Simulation summary

1. Ni substituting for Ru at the Σ3 (111)[11̄0] symmetric tilt grain boundary in RuAl with the CsCl structure, one impurity atom per 0.62 nm²: r2SCAN (remark: not checked against measurements) segregation energy at the most stable site, relative to a substitutional site in bulk RuAl (negative = favorable segregation) 0.18 eV